DFT results

Al1 As1, (110) slab, d$_{slab}$ = 10.1 Å / HSE06+D3(BJ) / EA: 4.4 eV; vs measured: Al1 As1 (zincblende, F-43m): electron affinity = 3.5 eV (298 K)
Al1 In2 N3 (P3m1), neutral vacancy on the Al sublattice (V$_{\mathrm{Al}}$), 24-atom host supercell, chemical potentials taken from the elemental phases / GGA-PBE (remark: doubtful: it includes the strain energy of another functional's geometry) / E$_{form}$: 7.7 eV
ScInAlN3 (P3m1) / r²SCAN / calculated energy gap: 2.1 eV
Fe3N (P6322), S substituting for N, 1 in 6 / GGA-PBEsol / D(E) averaged from about 0.4 eV below to about 0.4 eV above E$_{F}$: 0.960 states/eV per atom / near-E$_{F}$ spin polarization: -41.38 % / total spin moment per cell: 34.67 μ_B / highest spin magnetic moment among all atomic sites: 1.993 μ_B
MnTe (Cmcm), S substituting for Te, 1 in 16 / GGA-PBEsol / cell parameter a: 3.909 angstrom / lattice constant b: 7.178 angstrom / lattice parameter c: 5.972 angstrom / ⟨d$_{NN}$⟩ (dopant site, 6-fold coordination): 2.424 angstrom / ΔV/V (per-atom volumes): -1.236 %
S10 Sn3 Ti2 (C2/m), sheet, 2 layers thick / PBE+D3(BJ) / cleaving energy: 0.4 J/m^2
Al2 In1 O6 Sc1 (R3) / GGA-PBEsol / calculated energy gap: 3.6 eV
Cl1 K1, (001) slab, d$_{slab}$ = 6.2 Å / GGA-PBEsol / EA: 1.2 eV; vs measured: Cl1 K1 (Fm-3m): electron affinity = 0.413 eV
S2 Zn1 (Pa-3) / HSE06@PBE / calculated E$_{g}$^dir: 2.830 eV
SnGeSb2Se2Te3 (Cm), Pb substituting for Sb (next to 2 Se and 4 Te), 25% Pb / GGA-PBEsol / calculated gap between the highest occupied and lowest unoccupied levels: 0.000 eV
Si3Ge2Sn (Imm2), neutral H interstitial, 30-atom cell, from the pure elements / PET-OMAD-S (machine-learned potential) / E$_{form}$: 1.0 eV
Ga3 In1 S4 (P3m1), substitutional As impurity at the S site (As$_{\mathrm{S}}$) (site 2 of 4), 1 out of 16 / r2SCAN+D3(BJ) (remark: doubtful: the moment doesn't fit the electron count, so bands are partly filled on this k-mesh) / calculated maximum gap around the Fermi energy: 1.090 eV / calculated gap between the highest occupied and lowest unoccupied levels: 0.000 eV
Zr8SiCN6 (C2/m) / revTPSS (remark: doubtful: it includes the strain energy of another functional's geometry) / formation energy from the elements: -1.4 eV/atom
C2 Ta1 V1 (R-3m), (10-10) slab, d$_{slab}$ = 3.6 Å / DFT-LDA / D(E) averaged from about 0.2 eV below to about 0.2 eV above E$_{F}$: 0.608 states/eV per atom
As1 Ga6 P3 Sb2 (C2), (100) slab, d$_{slab}$ = 18.4 Å / r²SCAN / valence band maximum below the vacuum level: 5.0 eV
monoclinic InGaO3 (C2/m), (100) surface, 6.4 Å film / r²SCAN / E$_{surf}$: 0.6 J/m^2
InAl2SbAs2 (Imm2), (100) surface, 8.4 Å film / HSE / valence band maximum below the vacuum level: 5.4 eV
YScAlN3 (Imm2) / GGA-PBE / cell parameter a: 3.165 angstrom / lattice constant b: 4.669 angstrom / lattice parameter c: 9.512 angstrom / density: 4.793 g/cc / avg. NN distance r$_{NN}$: 2.169 angstrom / average distance d$_{avg}$ from Y to the 6 nearest atoms: 2.342 angstrom
FeCo2Ni (P4/mmm) / GGA-PBEsol / C$_{33}$: 289.4 GPa / C$_{44}$: 165.6 GPa / polycrystalline Poisson's ratio ν (Hill average): 0.299
SnO2 (I4/m), (100) surface, 16.2 Å film / HSE06@PBE / valence band maximum below the vacuum level: 8.4 eV; vs measured: SnO2 (P42/mnm): ionisation energy = 8.6 eV
wurtzite CdTe, (11-20) slab, d$_{slab}$ = 6.9 Å / optB88-vdW / EA: 3.8 eV; vs measured: CdTe (zinc blende, F-43m): electron affinity = 4.3 eV
Ge1 Si1 Zr1 (C2/c), (001) slab, d$_{slab}$ = 6.8 Å / PET-OMat-S (machine-learned potential) / E$_{surf}$: 1.4 J/m^2
zinc-blende AlN, (110) slab, d$_{slab}$ = 9.2 Å / PBE+D3(BJ) / EA: 2.8 eV; vs measured: AlN (P63mc): electron affinity = 1.9 eV
Ge1 Si2 Sn1 (P3m1) / revTPSS / D(E) averaged from about 0.4 eV below to about 0.4 eV above E$_{F}$: 0.087 states/eV per atom